| crystal | space group | method | net spin moment [μB/atom] |
|---|---|---|---|
| V2GaSn2 intermetallic | Cmce, No. 64 | PBE | 0.0 |